[transition-state theory on optB88-vdW//r2SCAN+rVV10] product state of Mo(cht)(CO)3 → Mo(cht)(CO)2* + CO on amorphous HfO2 with 6.7 OH per nm², reaction Mo(cht)(CO)2* + H2 → Mo(cht)(CO)2(H2) (which leaves the surface), 1.19 nm² supercell, gas pressure 10 Pa (remark: not checked against measurements; one patch of a glass that a learned potential made; the precursor's own reaction is doubtful; the reference surface relaxed to a lower form; the surface rearranged as it relaxed): Arrhenius activation energy of desorption of the gaseous product (250 °C) = 1.01 eV, log10 of the rate constant of desorption of the gaseous product in s⁻¹ (250 °C) = 8.0
[transition-state theory on rev-vdW-DF2//r2SCAN+rVV10] amorphous SiO2 surface bearing 4.1 OH groups per nm², reaction O-H* + Ru(EtCp)2 → O-Ru(EtCp)* + EtCpH (Ru(EtCp)2 = bis(ethylcyclopentadienyl)ruthenium) at a full inhibitor layer of (tert-butyl)(dimethylamino)dimethylsilane (bound by SiMe2(tBu)(NMe2) + H* → SiC6H15* + C2H7N; 2.1 per nm²), less one molecule per cell,, 1.45 nm² supercell, gas pressure 10 Pa (remark: not checked against measurements; one patch of a glass that a learned potential made; the slab has a lower form; with estimated vibrations): Arrhenius activation energy of desorption of the gaseous product (250 °C) = 0.89 eV, log10 of the rate constant of desorption of the gaseous product in s⁻¹ (250 °C) = 11.9